| compound | space group | system | method | remark | workfunction [eV] |
|---|---|---|---|---|---|
| PdAuAg4 | C2/m | (100) surface, 8.5 Å film | AM05 | - | 4.0 |
| (10-10)-oriented W5Ta4 surface | P-3m1, no. 164 | film thickness 7.8 Å | DFT-PBEsol | - | 4.2 |
| (11-20)-oriented Zn2AgBa surface | R-3m, no. 166 | film thickness 6.7 Å | hybrid DFT (HSE06) | - | 2.9 |
| (100)-oriented Zn2IrMg surface | I4/mmm, no. 139 | film thickness 3.8 Å | hybrid DFT (HSE06) | doubtful | 3.1 |
| (001)-oriented Mo3VNb surface | Cmcm, no. 63 | film thickness 8.8 Å | r2SCAN+rVV10 | - | 4.6 |
| Hf6VAs2 | P-62m | (10-10) surface, 19.1 Å film | DFT (r2SCAN) | - | 3.7 |
| In3Se4 | - | Pb substituting for In (6-fold site) in a sheet, 1 in 12 | rev-vdW-DF2 | - | 5.3 |
| RuS (ruthenium monosulfide) | P4/nmm, no. 129 | isolated sheet, 4L | vdW-DF2 | - | 5.1 |
| Nb | - | (001) film, about 14 Å thick, with Mo for the outermost Nb | DFT (LDA) | - | 4.6 |
| (100)-oriented RhLaPF surface | P4/nmm, no. 129 | film thickness 9.7 Å | DFT-PBEsol | - | 3.6 |
| (110)-oriented Ni2Nb2GeSi surface | Pmc21, no. 26 | film thickness 9.8 Å | vdW-DF-cx | - | 3.4 |
| (010)-oriented PdTa4 surface | Fmmm, no. 69 | film thickness 6.7 Å | hybrid DFT (HSE06) | - | 4.8 |
| Ca2AgGaN | P21/m | (001) surface, 22.1 Å film | HSE12s | - | 2.4 |
| (100)-oriented GaIn2Te2Se surface | Imm2, no. 44 | film thickness 8.4 Å | DFT-PBEsol | doubtful | 4.5 |
| (100)-oriented AgPS surface | Pnma, no. 62 | film thickness 17.7 Å | DFT-PBEsol | - | 4.6 |
| (100)-oriented RuSrP surface | P4/nmm, no. 129 | film thickness 10.0 Å | r2SCAN+SOC | - | 3.3 |